Simulation summary

We ran DFT (PBEsol) on titanium at the yttrium position (Ti_Y) in Al1 O3 Y1 (R32, No. 155) (x_Ti = 12.5%) and found that its total magnetization of the cell is 0.999 μ_B and its largest local magnetic moment (spin contribution) is 0.718 μ_B.